Computed values

Re diffusion along the Σ7 (21-30)[0001] symmetric tilt grain boundary in hcp Ru / RPBE (remark: the same calculation in r2SCAN missed its lab check) / migration energy of the substitutional rhenium–ruthenium vacancy complex along [0001] 1.61 eV / migration energy of the substitutional rhenium–ruthenium vacancy complex along [4-510] 2.19 eV / energy barrier for Re interstitial or interstitialcy migration along [0001] 1.03 eV